Computed values

At the HSE06 hybrid DFT level, CaBi2ZrO6 in R3 (at 8 GPa) shows a theoretical smallest direct gap of 4.399 eV and a median energy of the optical transitions of 8.068 eV.
At the r2SCAN+D3(BJ) level, C6H4S4 in No. 2 (under 0.5 GPa) shows a hole mass (harmonic mean over directions) of 2.279 m_e.
At the r2SCAN+SOC level, intermetallic Au8Cd3 in No. 12 (in the Au8Ag3 lattice) shows a density of states within about 0.4 eV of the Fermi level of 0.276 states/eV per atom.
At the r2SCAN+rVV10 level, Ti4TaS6Se4 in No. 156 shows a density of states within about 0.4 eV of the Fermi level of 0.326 states/eV per atom.
According to HSE06 hybrid DFT, NiTa3Nb2Ru6 in P4mm has a density of states within about 0.4 eV of the Fermi level of 0.420 states/eV per atom.
According to r2SCAN meta-GGA, Y2ScGaN4 (yttrium scandium gallium nitride) in No. 69 has a volume of 12.7 Å³ per atom.
According to GGA-PBEsol, Zr4N3 in R3m (-1.6% biaxial strain in the (0001) plane) (remark: doubtful: the average over energy may be far from the value at the Fermi level itself, and can even change the other way) has a density of states within about 0.2 eV of the Fermi level of 0.576 states/eV per atom.
According to GGA-PBEsol, AuLa2LiO2Te2 in No. 115 (remark: doubtful) has a mean electron mass of 4.43 electron masses.
At the rev-vdW-DF2 level, LaPt in P63/mmc shows a density of states within about 0.2 eV of the Fermi level of 0.546 states/eV per atom and a mean Fermi velocity of 5.664 10⁵ m/s.
According to HSE06 hybrid DFT, C9Fe3O9Te2 in P-1 (at 1 GPa) has a theoretical smallest direct gap of 2.689 eV.
At the HSE06 hybrid DFT level, MgTl2Br2Cl2 in No. 139 shows a mean electron mass of 0.47 electron masses.
At the PET-OMAD-S (machine-learned potential) level, SrLi2SiTe4 in P-421m shows a volume of 30.9 Å³ per atom.
At the GGA-PBEsol level, Li2SrBaS2F2 in No. 99 shows an elastic constant C33 of 69.19 GPa, an elastic constant C44 of 33.32 GPa, a Poisson's ratio (Hill average) of 0.254, a longitudinal speed of sound in a polycrystal of 4.858 km/s, a transverse speed of sound in a polycrystal of 2.791 km/s and an elastic Debye temperature of 350.6 K.
At the BEEF-vdW level, V6CuCo in Pm-3 shows an energy of formation of -0.05 eV per atom.
At the MACE-MPA-0 (machine-learned potential) level, MnFe6 in C2/m (+2% uniaxial strain along [010]) (remark: not the ground state) shows an energy relative to the unstrained cell of 1.588 meV/atom and a uniaxial stress, positive in tension of 2.175 GPa.
Experiment gives Pb0.8Sn0.2Te (alloy, Fm-3m) a band gap of 0.21 eV (300 K, p-type, near-surface region, from extrapolation of capacitance curve, electrolyte capacitance-voltage). At the HSE06 hybrid DFT level, Pb4SnTe5 in Imm2 (on the lattice of Cd4SnTe5) shows a theoretical band gap of 0.56 eV.